Simulation summary

r2SCAN meta-GGA predicts that ZrSc2S3 in P63/mmc has a density of states within about 0.4 eV of the Fermi energy of 0.440 states/eV per atom.
HISS predicts that a neutral B vacancy (V_{B}) in Co2BaB2 in I4/mmm (25-atom cell) has a density of states within about 0.4 eV of the Fermi energy of 0.340 states/eV per atom.
SOGGA predicts that a Bi-for-Ga substitution (Bi_{Ga}) (site 1 of 3) in GaFe in R-3m (1 in 13) has a density of states within about 0.4 eV of the Fermi energy of 0.771 states/eV per atom, a spin polarization around the Fermi energy of -49.84 %, a total spin magnetic moment of the cell of 25.38 μB and a largest single-site spin moment (m_max) of 2.286 μB.
AM05 gives Zn3AuRhIrZr3 in P3 a density of states within about 0.4 eV of the Fermi energy of 0.608 states/eV per atom.
DFT-LDA gives AlFeMn2 in Fm-3m (remark: not the ground state) a density of states within about 0.4 eV of the Fermi energy of 1.231 states/eV per atom, a spin polarization around the Fermi energy of 20.38 % and a largest single-site spin moment (m_max) of 2.307 μB.
HSE12s predicts that ZrTiCu2Si4 in P4mm has a density of states within about 0.4 eV of the Fermi energy of 0.335 states/eV per atom.
r2SCAN meta-GGA predicts that a neutral Pd vacancy (site 1 of 5) in Y3VPd12 in P4/mmm (32-atom cell) has a density of states within about 0.4 eV of the Fermi energy of 0.463 states/eV per atom.
HISS predicts that Ga4CoCa in P21/m has a density of states within about 0.4 eV of the Fermi energy of 0.349 states/eV per atom.